With MACE-MPA-0 (machine-learned potential), we obtain for InAlO$_3$ [No. 160] a V/N of 11.2 Å^3/atom.